- the reaction Ta(NH3)Cl2* → Ta(NH2)Cl2* + H* on N-terminated ε-TaN(10-11): rev-vdW-DF2 (remark: this method missed its lab check) activation energy from the adsorbed reactant 0.70 eV
- reaction Mo((CH3)3CN)2(N(CH3)2)2* → Mo((CH3)3CN)(N(CH3)2)2* + (CH3)3CN* on Mo(110) precovered with 1.1 (CH3)3CN per nm², slab cell with a surface area of 1.75 nm²: RPBE//rev-vdW-DF2 (remark: an adsorbed state may be short-lived; only an estimate, as no saddle converged; the reactant is unbound in this method, so this means little) activation energy from the adsorbed reactant 0.60 eV
- the reaction Ir(CH2CHCH2)2(CH2CCH2)* → Ir(CH2CHCH2)2* + CH2CCH2* on Ir(111): r2SCAN+rVV10//rev-vdW-DF2 (remark: the same calculation in rev-vdW-DF2 missed its lab check; only an estimate, as no saddle converged; further bonds break past the saddle; the top lies below the separated reactants or products) activation energy from the adsorbed reactant -0.01 eV
- CH<sub>3</sub>N(CH<sub>2</sub>)CH<sub>2</sub>CH(CH<sub>3</sub>)O* → CH<sub>3</sub>N(CH)CH<sub>2</sub>CH(CH<sub>3</sub>)O* + H* on Ni(111): rev-vdW-DF2 (remark: this method missed its lab check) activation energy from the adsorbed reactant 0.62 eV
- CH<sub>3</sub>CCH<sub>2</sub>(ads) → CH<sub>2</sub>CCH<sub>2</sub>(ads) + H(ads) on IrAl(110) with mixed Al/Ir termination: RPBE//rev-vdW-DF2 activation energy from the adsorbed reactant 0.89 eV
- CH<sub>3</sub>CH(CH<sub>2</sub>)CH<sub>3</sub> ligand loss from Al(CH<sub>3</sub>CH(CH<sub>2</sub>)CH<sub>3</sub>)(Me-amd)* to give Al(Me-amd)* and CH<sub>3</sub>CH(CH<sub>2</sub>)CH<sub>3</sub>* on the Al/Ni termination of NiAl(110), Me-amd: N,N'-dimethylacetamidinate: r2SCAN+rVV10//rev-vdW-DF2 (remark: the same calculation in rev-vdW-DF2 missed its lab check) activation energy from the adsorbed reactant 0.80 eV
- the reaction Ir(CH2CHCH2)(CH2CHCH)* → Ir(CH2CHCH2)* + CH2CHCH* on Si-terminated IrSi(011) (axes b < a < c): rev-vdW-DF2 (remark: this method missed its lab check; the barrier may be too low, as DFT didn't follow the whole path) activation energy from the adsorbed reactant 0.34 eV
- CH<sub>3</sub>C(CH)CC(CH<sub>2</sub>)CH<sub>3</sub>* → CH<sub>3</sub>C(CH)CC(CH)CH<sub>3</sub>* + H* on Ru(10-11): optB88-vdW//rev-vdW-DF2 (remark: the same calculation in rev-vdW-DF2 missed its lab check) activation energy from the adsorbed reactant 0.46 eV
- the reaction SiFI* → SiI* + F* on Ni/Si-terminated NiSi(010) (axes b < a < c): rev-vdW-DF2 (remark: this method missed its lab check; a much lower path may exist) activation energy from the adsorbed reactant 1.17 eV
- dissociation of adsorbed CH<sub>3</sub>NH<sub>2</sub> into adsorbed CH<sub>3</sub> and NH<sub>2</sub> on the Si-terminated Mo<sub>3</sub>Si(110) surface: r2SCAN+rVV10//rev-vdW-DF2 (remark: the same calculation in rev-vdW-DF2 missed its lab check) activation energy from the adsorbed reactant 2.25 eV, transition-state energy relative to the gas-phase reactant 0.89 eV
- bond-scission step SiClN(C(CH<sub>3</sub>)(NCH(CH<sub>3</sub>)<sub>2</sub>))(CH(CH<sub>3</sub>)<sub>2</sub>)(ad) → Cl(ad) + SiN(C(CH<sub>3</sub>)(NCH(CH<sub>3</sub>)<sub>2</sub>))(CH(CH<sub>3</sub>)<sub>2</sub>)(ad) on the Si-terminated (111) facet of CoSi<sub>2</sub>: r2SCAN+rVV10//rev-vdW-DF2 (remark: the same calculation in rev-vdW-DF2 missed its lab check; the saddle is mainly another motion than the bond's breaking) activation energy from the adsorbed reactant 0.88 eV
- the reaction Al(C2H5)(Cp)* → Al(Cp)* + C2H5* on Al-terminated RuAl(100): r2SCAN+rVV10//rev-vdW-DF2 (remark: the same calculation in rev-vdW-DF2 missed its lab check) activation energy from the adsorbed reactant 0.83 eV
- CHCHCO* → CCHCO* + H* on Rh(111): RPBE//rev-vdW-DF2 activation energy from the adsorbed reactant 0.57 eV
- the reaction Ru(Me-amd)(CO)2* → Ru(CO)2* + Me-amd* on Ru/Si-terminated CsCl-type RuSi(110), Me-amd: N,N'-dimethylacetamidinate: rev-vdW-DF2 (remark: this method missed its lab check; the saddle has no imaginary mode on a rigid slab; the surface itself rearranges) activation energy from the adsorbed reactant 0.61 eV
- SiH<sub>2</sub>SiH<sub>2</sub>* → 2 SiH<sub>2</sub>* on Si-terminated NiSi<sub>2</sub>(111): optB88-vdW//rev-vdW-DF2 (remark: the same calculation in rev-vdW-DF2 missed its lab check) activation energy from the adsorbed reactant 1.16 eV
- splitting of Ti(CH3)I3* into TiI3* and CH3* on Al-terminated γ-TiAl(110): optB88-vdW//rev-vdW-DF2 (remark: the same calculation in rev-vdW-DF2 missed its lab check) activation energy from the adsorbed reactant 0.52 eV